{"compound": "tetragonal Ta-Ni-Zn compound TaNi6Zn", "space_group": "P4/mmm, #123", "method": "DFT-r2SCAN", "mean net atomic charge of Ta from Bader analysis [e]": 1.37, "mean net atomic charge of Ni from Bader analysis [e]": -0.28, "mean net atomic charge of Zn from Bader analysis [e]": 0.31}
{"compound": "tetragonal Zr-Ag-Sn compound Zr2AgSn", "space_group": "P4/mmm, #123", "method": "DFT-r2SCAN", "mean net atomic charge of Zr from Bader analysis [e]": 1.02, "mean net atomic charge of Ag from Bader analysis [e]": -0.98, "mean net atomic charge of Sn from Bader analysis [e]": -1.06}
{"compound": "monoclinic K5LiGe2O7", "space_group": "P21/c, #14", "method": "DFT-r2SCAN", "mean net atomic charge of K from Bader analysis [e]": 0.84, "mean net atomic charge of Li from Bader analysis [e]": 0.89, "mean net atomic charge of Ge from Bader analysis [e]": 2.35, "mean net atomic charge of O from Bader analysis [e]": -1.40}
{"compound": "triclinic C15H9BrN2O3S", "space_group": "P-1, #2", "method": "r2SCAN+rVV10", "mean net atomic charge of C from Bader analysis [e]": 0.13, "mean net atomic charge of H from Bader analysis [e]": 0.10, "mean net atomic charge of O from Bader analysis [e]": -0.72, "mean net atomic charge of N from Bader analysis [e]": -0.45, "mean net atomic charge of S from Bader analysis [e]": 0.30, "mean net atomic charge of Br from Bader analysis [e]": -0.02}
{"compound": "SrCaBiF2", "space_group": "I4mm", "method": "DFT-r2SCAN", "mean net atomic charge of Sr from Bader analysis [e]": 1.55, "mean net atomic charge of Ca from Bader analysis [e]": 1.57, "mean net atomic charge of Bi from Bader analysis [e]": -1.38, "mean net atomic charge of F from Bader analysis [e]": -0.87}
{"compound": "monoclinic iron rhodium antimonide FeRh3Sb8", "space_group": "P2/m, #10", "method": "DFT-r2SCAN", "mean net atomic charge of Fe from Bader analysis [e]": 0.14, "mean net atomic charge of Rh from Bader analysis [e]": -0.58, "mean net atomic charge of Sb from Bader analysis [e]": 0.20}
{"compound": "cubic magnesium ruthenium silicide MgRu2Si", "space_group": "Fm-3m, #225", "method": "DFT-r2SCAN", "mean net atomic charge of Mg from Bader analysis [e]": 1.60, "mean net atomic charge of Ru from Bader analysis [e]": -0.97, "mean net atomic charge of Si from Bader analysis [e]": 0.34}
{"compound": "orthorhombic barium magnesium tantalum oxide Ba4MgTa10O30", "space_group": "Imm2, #44", "method": "DFT-r2SCAN", "mean net atomic charge of Ba from Bader analysis [e]": 1.65, "mean net atomic charge of Mg from Bader analysis [e]": 1.78, "mean net atomic charge of Ta from Bader analysis [e]": 3.06, "mean net atomic charge of O from Bader analysis [e]": -1.30}
{"compound": "Tl2US3", "space_group": "P21/m", "method": "r2SCAN+rVV10", "mean net atomic charge of Tl from Bader analysis [e]": 0.59, "mean net atomic charge of U from Bader analysis [e]": 2.09, "mean net atomic charge of S from Bader analysis [e]": -1.09}
{"compound": "Au7As", "space_group": "Fm-3m", "method": "DFT-r2SCAN", "mean net atomic charge of Au from Bader analysis [e]": -0.03, "mean net atomic charge of As from Bader analysis [e]": 0.22}
{"compound": "C5H4BrClCuN", "space_group": "P21/c", "method": "r2SCAN+rVV10", "mean net atomic charge of N from Bader analysis [e]": -1.31, "mean net atomic charge of H from Bader analysis [e]": 0.10, "mean net atomic charge of Cu from Bader analysis [e]": 0.56, "mean net atomic charge of C from Bader analysis [e]": 0.23, "mean net atomic charge of Br from Bader analysis [e]": -0.56, "mean net atomic charge of Cl from Bader analysis [e]": -0.23}
{"compound": "tetragonal Er-Pt-Bi compound Er5Pt2Bi", "space_group": "I4/mcm, #140", "method": "DFT-r2SCAN", "mean net atomic charge of Er from Bader analysis [e]": 1.36, "mean net atomic charge of Pt from Bader analysis [e]": -2.41, "mean net atomic charge of Bi from Bader analysis [e]": -1.97}